Calculated properties

Calculations on Al at the Σ13 (510)[001] symmetric tilt grain boundary in fcc Cu (one solute atom per 0.98 nm²) with r2SCAN (remark: not checked against measurements) yield a FS segregation energy with the solute in its most stable site on either fracture surface, substitutional site in bulk Cu as zero (negative = bound) of -0.09 eV.